First-principles data

When MnIrRhSn [Pmmm, no. 47] is calculated with GGA-PBEsol (remark: not the ground state), the volume per atom is 15 Å3/atom.
We ran AM05 on InGaY4P6 [Cm, no. 8] (remark: doubtful: it includes the strain energy of another functional's geometry) and found that its ΔEf is -0.8 eV/atom.